First-principles data

Compound, Space group, System, Method, "Electronic permittivity, as AMSET was given it"
sulvanite copper tantalum sulfide, -, "temperature: 300, bands: hse06, carriers: electrons, doping: 19", perturbation theory (r²SCAN), 5.8
LuCuCd₂Se₄, "R3m, rhombohedral", -, perturbation theory (r²SCAN), 7.5
thulium oxysulfide, "P3̄m1, trigonal", -, perturbation theory (PBEsol), 5.2
CuGaSeS, "I2₁2₁2₁, orthorhombic", -, perturbation theory (r²SCAN), 8.4
La₂GeI₂, "R3̄m, rhombohedral", "temperature: 300, bands: hse06, carriers: holes, doping: 19", perturbation theory (r²SCAN), 10.6
ordered Cd₀.₅Zn₀.₅Te, "P4̄m2, tetragonal", "temperature: 300, bands: hse06, carriers: electrons, doping: 19", perturbation theory (r²SCAN), 7.7
tellurite (tellurium dioxide), -, "temperature: 300, bands: hse06, carriers: holes, doping: 19", perturbation theory (r²SCAN), 4.5
Be₂GeO₄, "I4̄2d, tetragonal", "temperature: 900, bands: hse06, carriers: electrons, doping: 19", perturbation theory (r²SCAN), 3.2
Al₂GeI₂, "I4̄m2, tetragonal", "temperature: 300, bands: hse06, carriers: holes, doping: 19", perturbation theory (r²SCAN), 6.0
CaAlSiH, "P3m1, trigonal", "temperature: 300, bands: hse06, carriers: holes, doping: 19", perturbation theory (r²SCAN), 12.1
CuBe2BS4, Pmn21, -, perturbation theory (r²SCAN), 6.1
Bi₂MgI₂, "R3̄m, rhombohedral", "temperature: 300, bands: hse06, carriers: holes, doping: 19", perturbation theory (r²SCAN), 8.2